Calculated properties

1. FrHCl6 [C2/m, #12]: r2SCAN+rVV10 average Bader charge of Fr 0.90 e, average Bader charge of H 0.40 e, average Bader charge of Cl -0.22 e
2. Ni4Cu3Zn2 [C2/m]: DFT (r2SCAN) average Bader charge of Ni -0.13 e, average Bader charge of Cu -0.02 e, average Bader charge of Zn 0.28 e
3. MgZr2Mn [P4/mmm, #123]: DFT (r2SCAN) average Bader charge of Mg 1.15 e, average Bader charge of Zr -0.12 e, average Bader charge of Mn -0.92 e
4. Sc3ZrC2S2 [P3m1, #156]: DFT (r2SCAN) average Bader charge of Sc 1.75 e, average Bader charge of Zr 1.93 e, average Bader charge of C -2.18 e, average Bader charge of S -1.40 e
5. Y5SbS5 [C2/m, #12]: r2SCAN+rVV10 average Bader charge of Y 1.85 e, average Bader charge of Sb -1.82 e, average Bader charge of S -1.48 e
6. Sc2RuRh [P4/mmm, #123]: DFT (r2SCAN) average Bader charge of Sc 1.52 e, average Bader charge of Ru -1.56 e, average Bader charge of Rh -1.49 e
7. Tl3Sc(PO4)2 [P-3m1]: DFT (r2SCAN) average Bader charge of Tl 0.81 e, average Bader charge of Sc 2.22 e, average Bader charge of P 3.87 e, average Bader charge of O -1.55 e
8. Fe4GeAs3 [Pm, #6]: DFT (r2SCAN) average Bader charge of Fe 0.40 e, average Bader charge of Ge -0.13 e, average Bader charge of As -0.49 e
9. Ba2Gd2Co4O11 [P2/m, #10]: r2SCAN+U average Bader charge of Ba 1.57 e, average Bader charge of Gd 2.20 e, average Bader charge of Co 1.56 e, average Bader charge of O -1.25 e
10. Sc4SiSe3 [I4/mmm, #139]: DFT (r2SCAN) average Bader charge of Sc 1.60 e, average Bader charge of Si -1.97 e, average Bader charge of Se -1.48 e
11. Y2C2Te [C2/c, #15]: DFT (r2SCAN) average Bader charge of Y 1.84 e, average Bader charge of C -1.15 e, average Bader charge of Te -1.37 e
12. Sc2TiMnSi2 [P-4m2, #115]: DFT (r2SCAN) average Bader charge of Sc 1.50 e, average Bader charge of Ti 1.13 e, average Bader charge of Mn -0.18 e, average Bader charge of Si -1.98 e
13. V5Cr [Cmmm]: DFT (r2SCAN) average Bader charge of V 0.14 e, average Bader charge of Cr -0.71 e
14. Pd7As2Se2 [C2/m]: DFT (r2SCAN) average Bader charge of Pd -0.02 e, average Bader charge of As 0.22 e, average Bader charge of Se -0.16 e
15. Ti6Zn5Al [Cmmm, #65]: DFT (r2SCAN) average Bader charge of Ti 1.02 e, average Bader charge of Zn -1.03 e, average Bader charge of Al -0.93 e
16. Cu4Au5Ga [P4/mmm]: DFT (r2SCAN) average Bader charge of Cu 0.37 e, average Bader charge of Au -0.43 e, average Bader charge of Ga 0.66 e
17. CsRbK4Bi2 [P-6m2, #187]: r2SCAN+rVV10 average Bader charge of Cs 0.58 e, average Bader charge of Rb 0.66 e, average Bader charge of K 0.70 e, average Bader charge of Bi -2.02 e
18. CdZnNi2F8 [Cmmm, #65]: r2SCAN+U average Bader charge of Cd 1.52 e, average Bader charge of Zn 1.53 e, average Bader charge of Ni 1.51 e, average Bader charge of F -0.76 e
19. SrMg2In2 [I4/mmm, #139]: DFT (r2SCAN) average Bader charge of Sr 1.38 e, average Bader charge of Mg 1.32 e, average Bader charge of In -2.01 e
20. Y2Ir3AuSi4 [P-4m2, #115]: DFT (r2SCAN) average Bader charge of Y 1.81 e, average Bader charge of Ir -2.15 e, average Bader charge of Au -0.97 e, average Bader charge of Si 0.95 e
21. BiCl [C2/m, #12]: r2SCAN+rVV10 average Bader charge of Bi 0.63 e, average Bader charge of Cl -0.63 e
22. La7Pd2S2 [Imm2, #44]: DFT (r2SCAN) average Bader charge of La 0.97 e, average Bader charge of Pd -1.87 e, average Bader charge of S -1.53 e
23. YMgPdAu [F-43m, #216]: DFT (r2SCAN) average Bader charge of Y 1.74 e, average Bader charge of Mg 1.54 e, average Bader charge of Pd -1.49 e, average Bader charge of Au -1.80 e
24. AgAuSn2 [P21/m]: DFT (r2SCAN) average Bader charge of Ag -0.13 e, average Bader charge of Au -0.83 e, average Bader charge of Sn 0.48 e
25. Ag3OsBr2Cl6 [C2/m, #12]: r2SCAN+rVV10 average Bader charge of Ag 0.62 e, average Bader charge of Os 1.58 e, average Bader charge of Br -0.41 e, average Bader charge of Cl -0.44 e
26. Ag3InCl7 [Cm, #8]: r2SCAN+rVV10 average Bader charge of Ag 0.72 e, average Bader charge of In 1.72 e, average Bader charge of Cl -0.56 e
27. Ca2PdZn3Ga4 [P-4m2]: DFT (r2SCAN) average Bader charge of Ca 1.41 e, average Bader charge of Pd -0.87 e, average Bader charge of Zn -0.30 e, average Bader charge of Ga -0.26 e
28. Zr3Zn2O [P4132, #213]: DFT (r2SCAN) average Bader charge of Zr 1.07 e, average Bader charge of Zn -0.85 e, average Bader charge of O -1.50 e
29. Ti5Nb2Mo2 [C2/m]: DFT (r2SCAN) average Bader charge of Ti 0.84 e, average Bader charge of Nb -0.47 e, average Bader charge of Mo -1.63 e
30. Zr6FePd2 [P-62m, #189]: DFT (r2SCAN) average Bader charge of Zr 0.97 e, average Bader charge of Fe -2.00 e, average Bader charge of Pd -1.91 e
31. CaY2ScS4 [P2/m]: DFT (r2SCAN) average Bader charge of Ca 1.41 e, average Bader charge of Y 1.76 e, average Bader charge of Sc 1.64 e, average Bader charge of S -1.64 e
32. Sr6InCr(BO3)6 [R-3]: r2SCAN+U average Bader charge of Sr 1.65 e, average Bader charge of In 2.03 e, average Bader charge of Cr 1.92 e, average Bader charge of B 2.39 e, average Bader charge of O -1.57 e